First-principles data

Task: estimate the transition-state theory on HSE06-D3(BJ)//r²SCAN+rVV10 with a ωB97M-V cluster correction result for the reaction O-SiMe(OMe)2* + H2O → O-SiMe(OH)(OMe)* + MeOH (co-reactant's ligand exchange; following O-H* + SiMe(OMe)3 → O-SiMe(OMe)2* + MeOH; the grafted Si is bonded to one O of the surface) on low-cristobalite SiO2(101) carrying 4.9 single (Q³) SiOH groups per 100 Å² (simulation cell of area 1.63 nm²) (remark: r2SCAN+rVV10 missed its lab check on barriers; a higher saddle may lie on the way).
Answer: log10(k/s⁻¹) from the adsorbed state at 300 °C -0.2 and log10(k/s⁻¹) from the adsorbed state at 400 °C 1.5